First-principles data

According to HSE06 on r2SCAN geometries, GaN (P63mc) with Sn on 6.25% of the N sites (2.7×10²¹ cm⁻³) (periodic array of neutral dopants, at the undoped r2SCAN lattice, no spin-orbit coupling) (remark: not checked against measurements) has a calculated average energy of the next-to-lowest majority-spin dopant-induced band in the gap, from the valence band edge of 1.73 eV, a calculated E − E_V at the bottom of the second-lowest majority-spin in-gap impurity band of 1.53 eV, a calculated E_top − E_VBM of the second-lowest majority-spin impurity band in the gap of 3.11 eV, a filling of the second-lowest majority-spin dopant-induced band in the gap of 94 %, a fraction on the tin atom of the second-lowest majority-spin impurity band in the gap of 37 % and a fraction of the second-lowest majority-spin in-gap impurity band localized on the neighbors of Sn of 25 %.